DFT results

Compound & Symmetry & Theory & net magnetic moment μ [μB/atom] \\
\hline
double perovskite Ca$_{2}$TiSiO$_{6}$ & - & r2SCAN+U & 0.00 \\
Mn$_{4}$Al & No. 92 & r²SCAN & 0.00 \\